## Co3Si [Cmcm], (001) surface, 7.3 Å film
HISS results
remark: doubtful: it includes the strain energy of another functional's geometry
surface energy σ: 0.51 J/m^2